{"compound": "amorphous In-Ga oxide (In:Ga = 2:1)", "system": "O atom (neighbours In at 2.09 Å (which has 6 O), In at 2.19 Å (6 O), In at 2.20 Å (6 O), In at 2.30 Å (5 O); 2.88 Å from the defect) at an O vacancy (charge +2; the missing O was bonded to 4 In; nearest metals In at 1.8 Å, In at 2.3 Å, In at 2.5 Å, In at 2.8 Å and Ga at 3.5 Å), 1 eV broadening, energy scale calibrated to ZnO's measured peak", "method": "LAK with a full core hole on r2SCAN geometries", "remark": "such values missed their lab check; a learned potential made the glass; includes a lasting rearrangement of the glass", "O K-edge absorption onset at a cross section of 0.25 Mb [eV]": 531.53, "O K-edge XAS centroid (528–548 eV) [eV]": 538.43, "O K-edge NEXAFS peak position (1st of 3) [eV]": 533.8, "energy of the 2nd of 3 maxima in the oxygen K-edge X-ray absorption spectrum [eV]": 537.2, "energy of the 3rd of 3 peaks in the O K-edge XAS spectrum [eV]": 546.7}
{"compound": "free-standing (101) slab of tetragonal (P42/nmc) ZrO2 with 6 cation layers", "system": "indexed using lattice constants 3.6 × 3.6 × 5.2 Å, uncoated, 1 V_O and 2 Zr-site Sm per lateral cell of 45 Å², dopants confined to the outermost cation plane", "method": "one-shot HSE06 on r2SCAN+rVV10 orbitals and geometries", "remark": "the same calculation in r2SCAN+rVV10 missed its lab check; the doped film is only metastable with the dopants in the middle", "segregation energy relative to the film centre, negative if favourable [eV per Sm]": -0.632}